{"formula": "matlockite-type BaFBr", "case": "Te_Br center, dopant: Te, 25%", "xc": "r2SCAN+rVV10", "total spin magnetic moment of the cell [μ_B]": 1, "maximum local spin moment [μ_B]": 0.429}
{"formula": "InGaN2", "sg": "P3m1", "case": "C substituting for N (next to 4 Ga), under +2.4% of biaxial strain in the (0001) plane (on the ordered crystal's own axes), 6.25% C", "xc": "GGA-PBEsol", "remark": "doubtful", "total spin magnetic moment of the cell [μ_B]": 0.242, "maximum local spin moment [μ_B]": 0.038}
{"formula": "La₂O₃", "sg": "C2/m, #12", "case": "Ba_La center, 16.7% Ba doping, -4.5% biaxial strain in the (11-20) plane", "xc": "r2SCAN+D3(BJ)-ATM", "total spin magnetic moment of the cell [μ_B]": 1, "maximum local spin moment [μ_B]": 0.580}
{"formula": "Sn₃S₅Se", "sg": "P3m1, #156", "case": "P_S center (site 1 of 5), 1-in-20 replacement", "xc": "PBE+D3(BJ)", "total spin magnetic moment of the cell [μ_B]": 1, "maximum local spin moment [μ_B]": 0.220}
{"formula": "SnHf₂SiO₈", "sg": "I-4m2, #119", "case": "neutral V_Hf center (4-fold site), 24-atom host supercell", "xc": "LDA", "total spin magnetic moment of the cell [μ_B]": 4, "maximum local spin moment [μ_B]": 0.457}
{"formula": "Sn4S7Se", "sg": "Pm", "case": "Bi substituting for Sn (site 4 of 4), 1 in 8", "xc": "PBE+D3(BJ)", "remark": "doubtful: the moment doesn't fit the electron count, so bands are partly filled on this k-mesh", "total spin magnetic moment of the cell [μ_B]": 0.556, "maximum local spin moment [μ_B]": 0.063}
{"formula": "Pb₄SeTe₃", "sg": "P4/mmm, #123", "case": "Sb_Te center (site 2 of 2), dopant: Sb, 8.33%", "xc": "LDA", "remark": "doubtful: the moment doesn't fit the electron count, so bands are partly filled on this k-mesh", "total spin magnetic moment of the cell [μ_B]": 0.643, "maximum local spin moment [μ_B]": 0.163}
{"formula": "SiGe", "sg": "P1, #1", "case": "Mn_Si center (site 5 of 5), 1-in-15 replacement", "xc": "r²SCAN", "total spin magnetic moment of the cell [μ_B]": 3.001, "maximum local spin moment [μ_B]": 3.651}
{"formula": "half-Heusler RuTaSb", "case": "neutral Ru_Sb center, 24-atom host supercell", "xc": "r²SCAN", "total spin magnetic moment of the cell [μ_B]": 1, "maximum local spin moment [μ_B]": 0.564}
{"formula": "AlGaO₃", "sg": "R-3, #148", "case": "Pb_Al center, 1-in-8 replacement", "xc": "GGA-PBE", "total spin magnetic moment of the cell [μ_B]": 0.926, "maximum local spin moment [μ_B]": 0.125}
{"formula": "FeKSe₂", "sg": "C2/c, #15", "case": "neutral V_Fe center, 32-atom host supercell", "xc": "GGA-PBEsol", "total spin magnetic moment of the cell [μ_B]": 2, "maximum local spin moment [μ_B]": 2.624}
{"formula": "Pb₂SSe", "sg": "P4/nmm, #129", "case": "Sb_S center, 1-in-8 replacement", "xc": "LDA", "remark": "doubtful", "total spin magnetic moment of the cell [μ_B]": 0.255, "maximum local spin moment [μ_B]": 0.043}
{"formula": "SnSiO₄", "sg": "C222₁, #20", "case": "Cl_O center (site 2 of 2), dopant: Cl, 6.25%", "xc": "LDA", "total spin magnetic moment of the cell [μ_B]": 1, "maximum local spin moment [μ_B]": 0.592}
{"formula": "Sn₂GeSiO₈", "sg": "Cmm2, #35", "case": "neutral V_Sn center (site 1 of 2), 24-atom host supercell", "xc": "r²SCAN", "total spin magnetic moment of the cell [μ_B]": 4, "maximum local spin moment [μ_B]": 0.501}
{"formula": "GeSi4C5", "sg": "I-4m2", "case": "neutral C interstitial, 50-atom cell", "xc": "GGA-PBEsol", "remark": "doubtful: the moment doesn't fit the electron count, so bands are partly filled on this k-mesh", "total spin magnetic moment of the cell [μ_B]": 1.888, "maximum local spin moment [μ_B]": 0.681}
{"formula": "AlInSb₂", "sg": "P3m1, #156", "case": "neutral In_Sb center (next to 1 Al and 3 In), 36-atom host supercell", "xc": "GGA-PBEsol", "remark": "doubtful", "total spin magnetic moment of the cell [μ_B]": 0.216, "maximum local spin moment [μ_B]": 0.024}
{"formula": "Al₂PAs", "sg": "R3m, #160", "case": "Ge_Al center (next to 1 As and 3 P), -1.2% (0001) biaxial strain ({111} of the parent cubic lattice), 1 out of 14 replaced", "xc": "LDA", "remark": "doubtful", "total spin magnetic moment of the cell [μ_B]": 0.107, "maximum local spin moment [μ_B]": 0.011}
{"formula": "Al₆PAs₃Sb₂", "sg": "Pmm2, #25", "case": "neutral V_Sb center (site 1 of 2), 24-atom host supercell", "xc": "GGA-PBEsol", "remark": "doubtful: the moment doesn't fit the electron count, so bands are partly filled on this k-mesh", "total spin magnetic moment of the cell [μ_B]": 0.850, "maximum local spin moment [μ_B]": 0.147}
{"formula": "Ti₂InLiO₆", "sg": "R3, #146", "case": "Sn_In center, 1-in-4 replacement", "xc": "PBE+U", "total spin magnetic moment of the cell [μ_B]": 0.993, "maximum local spin moment [μ_B]": 0.205}
{"formula": "Sn₃PbO₄", "case": "Cu_Pb center in a sheet, 1-in-4 replacement", "xc": "GGA-PBEsol", "remark": "doubtful", "total spin magnetic moment of the cell [μ_B]": 1}
{"formula": "AlN", "sg": "F-43m", "case": "Cd substituting for Al, 1 in 27", "xc": "PBE+D3", "total spin magnetic moment of the cell [μ_B]": 0.998, "maximum local spin moment [μ_B]": 0.117}
{"formula": "HfZr₂GeO₈", "sg": "I-4, #82", "case": "N_O center (3-fold site), 1-in-16 replacement", "xc": "GGA-PBEsol", "total spin magnetic moment of the cell [μ_B]": 0.999}
{"formula": "Sc₂LuN₃", "sg": "C2/m, #12", "case": "Ba_Lu center, 1-in-5 replacement", "xc": "GGA-PBEsol", "remark": "doubtful: a missing or small moment may come from starting with too little spin, or none", "total spin magnetic moment of the cell [μ_B]": 0.000, "maximum local spin moment [μ_B]": 0.000}
{"formula": "TiSiO₄", "sg": "Cmmm, #65", "case": "Nb_Ti center, 1-in-4 replacement", "xc": "r2SCAN+rVV10", "total spin magnetic moment of the cell [μ_B]": 0.970, "maximum local spin moment [μ_B]": 0.311}
{"formula": "Al₃GaO₆", "sg": "Cm, #8", "case": "neutral V_Al center (site 1 of 3), 30-atom host supercell", "xc": "RPBE", "total spin magnetic moment of the cell [μ_B]": 3, "maximum local spin moment [μ_B]": 0.639}
{"formula": "Mo₂WS₃Se₃", "sg": "Cm, #8", "case": "neutral V_Mo center (next to 2 S and 4 Se), 27-atom host supercell", "xc": "PBE+D3(BJ)", "remark": "doubtful", "total spin magnetic moment of the cell [μ_B]": 0.280, "maximum local spin moment [μ_B]": 0.043}
{"formula": "AlBNP", "sg": "P-6m2", "case": "Ti substituting for Al, under +1.5% of biaxial strain in the (0001) plane (on the ordered crystal's own axes), 25% Ti", "xc": "r²SCAN", "remark": "doubtful", "total spin magnetic moment of the cell [μ_B]": 0.151, "maximum local spin moment [μ_B]": 0.020}
{"formula": "HfSnS4", "sg": "P3m1", "case": "P substituting for S (site 3 of 4), 2.78% P", "xc": "PBE+D3(BJ)", "remark": "doubtful: the moment doesn't fit the electron count, so bands are partly filled on this k-mesh", "total spin magnetic moment of the cell [μ_B]": 0.770, "maximum local spin moment [μ_B]": 0.196}
{"formula": "GaLaBaO₄", "sg": "P2₁2₁2₁, #19", "case": "Cd_Ga center, 1-in-4 replacement", "xc": "PBE+D3(BJ)", "total spin magnetic moment of the cell [μ_B]": 1, "maximum local spin moment [μ_B]": 0.158}
{"formula": "tohdite (HAl₅O₈)", "case": "Ge_Al center (site 1 of 3), 1-in-10 replacement", "xc": "r2SCAN+rVV10", "total spin magnetic moment of the cell [μ_B]": 0.938, "maximum local spin moment [μ_B]": 0.176}
{"formula": "BiNaAsBr", "sg": "R3m, #160", "case": "neutral V_Bi center, 28-atom host supercell", "xc": "PBE+D3(BJ)", "remark": "doubtful: the moment doesn't fit the electron count, so bands are partly filled on this k-mesh", "total spin magnetic moment of the cell [μ_B]": 1.851, "maximum local spin moment [μ_B]": 0.213}
{"formula": "Cs2MnTe2", "sg": "C2/c", "case": "Cu substituting for Mn, 1 in 6", "xc": "r²SCAN", "total spin magnetic moment of the cell [μ_B]": 4, "maximum local spin moment [μ_B]": 4.347}